compound, space group, system, theory, remark, result
amorphous oxide with a metal composition of In:Ga:Zn = 1:1:2, -, "O atom (bonded to 2 Ga and 2 Zn; to 2 Ga and 1 Zn without the defect; 3.51 Å from the defect) at an O vacancy (charge +2; the missing O was bonded to 1 In and 2 Ga; nearest metals In at 2.2 Å, Ga at 3.0 Å, Ga at 3.0 Å, Zn at 3.1 Å and Ga at 3.4 Å)", LAK on r2SCAN geometries, such values missed their lab check; a learned potential made the glass, ¹⁷O C_Q -4.27 MHz
beta-Ga2O3, -, "C at an interstitial site (C_i), total magnetization (μB): 1 for q = +1, 0 for q = 0, metastable minimum for q = +1", HISS, one charge is never the lowest (negative U); the host also self-traps holes; such values missed their lab check, vertical emission energy for recombination of a valence band hole with the defect in charge state 0 2.07 eV; vertical optical transition energy for hole ionization at q = +1 4.88 eV
bare Ru(0001), -, "reaction Hf(MeCp)2Me(OMe) → C14H19HfO* + H* (by C-H scission; Hf(MeCp)2Me(OMe) = methoxo(methyl)bis(methylcyclopentadienyl)hafnium) at a full inhibitor layer of butanethiol (bound by BuSH → C4H9S* + ½ H2; 5.7 per nm²), less one molecule per cell,, 1.57 nm² cell", r2SCAN+rVV10, an unconfirmed saddle, QTAIM charge of the reacting Ru atom at the transition state 0.07 e; QTAIM charge of the reacting C atom at the transition state -0.13 e; QTAIM charge of the reacting H atom at the transition state -0.04 e
polar orthorhombic (Pca21) HfO2 with Sr on 3.12% of the cation sites and compensating vacancies on 1.56% of the O sites, -, "(111) film at +3% biaxial strain, one quasi-random Hf31SrO63 cell, uniform polarization reversal with the polar and spacer layers swapping roles", r2SCAN+rVV10, -, average volume per cation in the transition-state structure 35.71 Å3; computed bandgap energy (at the transition state) 4.34 eV
"Mo (110), bare", -, "reaction Hf(NMe2)4 → Hf(NMe2)3* + NMe2* (Hf(NMe2)4 = tetrakis(dimethylamido)hafnium) at a full inhibitor layer of ethanol (bound by EtOH → C2H5O* + ½ H2; 5.9 per nm²), less one molecule per cell,, in-plane cell area 1.54 nm²", optB88-vdW//r2SCAN+rVV10, "not checked against measurements; the inhibitors move aside, over an unknown barrier; the reference layer relaxed to a lower form", "transition-state energy relative to the separated reactants 2.02 eV; energy barrier with respect to the adsorbed state 2.86 eV; transition-state energy difference between the inhibited and uninhibited surfaces (inhibited − uninhibited, each at its best site) 4.78 eV"
InP, No. 216, "under uniaxial tension along [110], all other stress components relaxed", r2SCAN meta-GGA, -, small-strain Young's modulus 92 GPa
amorphous oxide with a metal composition of In:Ga:Zn = 2:1:1, -, "O atom (bonded to 2 Ga and 1 Zn; to 1 In, 1 Ga and 1 Zn without the defect; 1.89 Å from the defect) at an O vacancy holding one H (charge -1; as H on metal; the missing O was bonded to 2 Ga and 1 Zn; nearest metals Ga at 1.7 Å, Ga at 1.9 Å, Zn at 2.4 Å, Ga at 2.6 Å and Ga at 3.7 Å)", r2SCAN meta-GGA, "not checked against measurements; a learned potential made the glass; the structure isn't a minimum in HSE06; metals trap two of the electrons, and in HSE06 such forms are almost never as stable as charge +1; without the cell's charged background, about 0.2 eV higher per unit of positive charge; with the core hole its sign may differ", "O 1s binding energy shift without final-state effects, relative to the O average in the defect-free film 0.28 eV; O 1s BE shift (initial state only, same atom, defective minus pristine) -0.11 eV"
Mo_5 on α-Al2O3(0001) with 15.3 μ-OH per nm² (hydroxylated surface), -, most stable flat-lying geometry, r2SCAN+rVV10, "the flat form may be barely stable, or a saddle; its magnetic state differs between methods; the flat form isn't level", "shortest Mo-Mo distance in the cluster 2.14 Å; shortest distance to a surface O atom 2.31 Å; Q_Bader of the cluster 0.33 e; cluster-projected net spin moment, Hirshfeld scheme 5.5 μ_B; cluster–support adhesion energy, E_adh (gas-phase cluster fixed in the adsorbed geometry as reference, positive for binding) 2.71 eV"
"O₂Si≡Si• centre near the SiO2/Si(001) interface, model 2", -, "0.9 Å into the amorphous SiO2 from interface 1, total charge 0, reaction: Si-H → H in one of that atom's back bonds", r2SCAN + harmonic transition-state theory, one path at one site in one model; the bonds that change differ from those named; only H's modes are counted; no tunnelling; the same calculation in HSE06 missed its lab check, "ratio of forward rate constants for H and D, k_f(H)/k_f(D), at 125 °C 1.7; ratio of forward rate constants for H and D, k_f(H)/k_f(D), at 400 °C 1.5; deuterium kinetic isotope effect (k_H/k_D) for the backward reaction at 125 °C 1.4; deuterium kinetic isotope effect (k_H/k_D) for the backward reaction at 400 °C 1.4"
gas-phase H⁺ formation via e⁻ + TiH → Ti + H⁺ + 2e⁻, -, -, ωB97M-V//ωB97X-D3(BJ), not checked against measurements; a ground state's spin is unsure, thermochemical threshold at 0 K 15.72 eV
bulk CoCl2, R-3m, etch reaction CoCl2(s) + NMe3(g) → CoCl2(NMe3)(g), r2SCAN+rVV10, -, energy change of the overall reaction per etched atom 0.87 eV
amorphous SiO2 with 4.1 OH per nm², -, "reaction O-H* + O-Mg(C5H5)* → (O)2Mg* + CpH (later ligand exchange; following O-H* + MgCp2 → O-Mg(C5H5)* + CpH; the grafted Mg is bonded to one O and one OH of the surface), 1.45 nm² cell", transition-state theory on HSE06-D3(BJ)//r2SCAN+rVV10, r2SCAN+rVV10 missed its lab check on barriers; one patch of a glass that a learned potential made; the products lie above the transition state, base-10 logarithm of the barrier-crossing rate constant in s⁻¹ at 100 °C 5.1; base-10 logarithm of the barrier-crossing rate constant in s⁻¹ at 200 °C 6.7; base-10 logarithm of the barrier-crossing rate constant in s⁻¹ at 300 °C 7.8; base-10 logarithm of the barrier-crossing rate constant in s⁻¹ at 400 °C 8.5
the gas-phase dissociation GaCpCl2⁻ (rearranged) → GaCl2⁻ + Cp, -, -, ωB97M-V//ωB97X-D3(BJ), not checked against measurements, energy of dissociation at 0 K 0.95 eV
amorphous oxide with a metal composition of In:Ga:Zn = 2:3:1, -, "12 Zn atoms, quenched, defect-free, sample ID 1", r2SCAN meta-GGA, not checked against measurements; a learned potential made the glass, site-to-site standard deviation of the initial-state zinc 1s core-level shift 0.37 eV; most negative Zn 1s core-level binding-energy shift from the average (initial-state approximation) -0.87 eV; highest initial-state Zn 1s core-level shift (CLS) with respect to the atoms' mean binding energy 0.59 eV
unsupported 6-cation-layer ZrO2 (010) slab cleaved from the monoclinic P21/c phase, -, "both in-plane lattice parameters strained by -3%, bare faces", r2SCAN+rVV10, not checked against measurements, "surface energy (mean of both faces, relative to the equally strained crystal) 1.65 J m-2; total energy referenced to the zero-strain bulk monoclinic phase (space group P21/c) 480.0 meV per cation; relative energy of the identically strained bulk counterpart (unstrained monoclinic P21/c bulk taken as zero) 48.2 meV per cation; absolute difference in E_vac between the top and bottom surfaces 0.00 eV"
B4HfIr3, No. 176, r2SCAN-relaxed structure, r2SCAN + SOC, -, "a-axis ρ₀λ figure of merit in the constant-mean-free-path approximation 32.9 ×10⁻¹⁶ Ω m²; resistivity–mean free path product for transport along c, constant-λ approximation 12.5 ×10⁻¹⁶ Ω m²; resistivity × mean free path (constant MFP, based on direction-averaged conductivity) 21.3 ×10⁻¹⁶ Ω m²"
H interstitial in an amorphous In-Zn mixed oxide (In:Zn = 1:5 by moles of metal), -, -, DD-PBE0, a learned potential made the glass; not checked against measurements, "standard deviation across sites of the minimum activation energy for a single proton jump to another O, in the +1 charge state 0.22 eV"
(100)-oriented HfF4 surface, -, "reaction Hf(CH3)3* + F* + Al(CH3)3(g) → Hf(CH3)4* + AlF(CH3)2(g) at a top Hf atom (originally bonded to 6 F), 1.52 nm² slab cell", rev-vdW-DF2//r2SCAN+rVV10, not checked against measurements, reaction energy for uptake of the ligand 0.84 eV
gas-phase dissociative ionization e⁻ + nBuSH → nPr⁺ (rearranged) + CH2SH + 2 e⁻, -, parent molecule: 1-butanethiol, CCSD(T)//ωB97X-D3(BJ), not checked against measurements, thermochemical threshold at 0 K 10.79 eV
interstitial N at a Σ5 (210)[001] symmetric tilt grain boundary in C1-structured NiSi2, -, 1.30 nm² per solute atom, DFT (PBEsol), not checked against measurements; the cut leaves faces that lie above the crystal's plain ones, "ΔW_sep per solute atom (Rice-Wang), as-cleaved solute site, negative for embrittlement 0.05 eV"
isolated Kr⁰–Sr⁰ atom pair, -, "b = 0 trajectory on the lowest electronic state found, as a function of relative translational energy", scalar-relativistic CCSD(T), "not checked against measurements; less sure, as one determinant describes the pair poorly", minimum internuclear distance at a collision energy of 100 eV 1.196 Å
O vacancy in amorphous Ga–Zn–O with a cation ratio Ga:Zn of 1:2, -, "156-atom cell, configuration 4, Fermi energy at the conduction band edge, ½O2 reference", DD-PBE0, a learned potential made the glass; not checked against measurements; the highest saddle's energy is only estimated, "E_f + E_m (lowest formation energy, long-range migration barrier), q = +2 5.90 eV"
"1.0×10²¹ cm⁻³ Te-doped SiC (polytype 4H, P63mc, C-site dopant fraction 2.08%)", -, "periodic array of neutral dopants, site beside 4 Si (hexagonal), at the undoped r2SCAN lattice, site symmetry m, no spin-orbit coupling", r2SCAN meta-GGA, "not checked against measurements; another form is close in energy, and other methods may prefer it", "valence-band shift ΔE_v relative to the undoped crystal, aligned at the host cores 0.103 eV; remaining spectral weight at the top of the valence band 80 %; projection of the VBM state onto Te 11 %"
fragmentation of gas-phase Mo(CO)5(PF3)⁺ to CO⁺ and neutral Mo(CO)4(PF3), -, -, ωB97M-V//ωB97X-D3(BJ), not checked against measurements; far from the other functionals, energy of dissociation at 0 K 7.78 eV
gas-phase dissociative ionization e⁻ + Ta(NtBu)F3 → Ta(NtBu)F2 + F⁺ + 2 e⁻, -, -, r2SCAN-D4//ωB97X-D3(BJ), not checked against measurements, thermochemical threshold at 0 K 24.05 eV
wurtzite AlN, -, "O–vacancy defect pair (O_N–V_Al), charge -1, spin 1/2, about C1 symmetry, nucleus: Al with 4 N at 1.87 to 1.89 Å, 1.88 Å from the atom with the most spin", DD-PBE0 on HSE06 geometries, the isotropic part lacks core polarization, ²⁷Al isotropic hyperfine coupling constant -25.1 MHz; ²⁷Al anisotropic hyperfine constant b (A∥ = a + 2b) 1.38 MHz
tetragonal (P42/nmc) HfO2 with Gd on 12.5% of the cation sites and compensating vacancies on 3.12% of the O sites, -, "clamped to the polar phase's (111) plane at -2% biaxial strain, in its own lowest orientation, one quasi-random Hf28Gd4O62 cell", r2SCAN+rVV10, "not checked against measurements; the tetragonal cell is distorted, and is tetragonal only on average", "shortest axis of the pseudocubic unit cell 5.101 Å; length of the middle pseudocubic axis 5.105 Å; max(a_pc, b_pc, c_pc) 5.110 Å"
"W (110), bare", -, "reaction Hf(NO3)4 → HfN4O12* (with its ring open) at a full inhibitor layer of aniline (bound by aniline → C6H6N* + ½ H2; 2.0 per nm²), in-plane cell area 1.48 nm²", optB88-vdW//r2SCAN+rVV10, not checked against measurements; other bonds change too, E(adsorbed products) − E(separated reactants) -9.92 eV
an interstitial O2 molecule in amorphous In-Ga-Zn oxide (In:Ga:Zn = 4:2:3), -, "at a site beside a void where it rests at charge -1 as a superoxide ion, with O bonded to Zn at 2.10 Å, Zn at 2.17 Å, and O bonded to Zn at 2.05 Å, Zn at 2.48 Å", DD-PBE0, "a learned potential made the glass; not checked against measurements, and a related check on crystals missed; one site in one model; includes a lasting rearrangement of the glass", E_c − ε(-1/-2) 0.61 eV
interstitial H near the interfaces of the Hf0.5Zr0.5O2/SiO2 stack on Si(001), -, "6.5 Å into the Si from interface 1, the upper (001) face of Si against SiO2, bonded to 2 Si at charge +1, bonded to 1 Si at charge -1, Fermi level at the VBM of Si, against H2 molecules", r2SCAN meta-GGA, one site in one model; its depth differs with its charge; not checked against measurements, ΔH_f (q = +1) 1.02 eV
polar orthorhombic (Pca21) Hf0.5Zr0.5O2 with Lu on 12.5% of the cation sites and Ta on 12.5% of the cation sites, -, "stress-free, one quasi-random Hf12Zr12Lu4Ta4O64 cell, uniform polarization reversal with oxygen crossing the cation planes, through Pbcm", DFT-LDA, the same calculation in r2SCAN+rVV10 missed its lab check; real films switch at far lower fields, "intrinsic E_c from the steepest slope of the path (forward) 17.3 MV/cm; intrinsic coercive field from max. dE/dP along the path, backward switching 18.3 MV/cm"
gas-phase reaction ZrI4 + NH3 → ZrI3(NH2) + HI, -, -, PBE0-D3(BJ), -, transition-state imaginary wavenumber (magnitude) 418 cm-1; length of the N-H bond being cleaved at the first-order saddle point 1.516 Å; length of the Zr-I bond being cleaved at the first-order saddle point 3.950 Å; I-H distance of the forming bond at the TS 1.765 Å; Zr-N distance of the forming bond at the TS 2.066 Å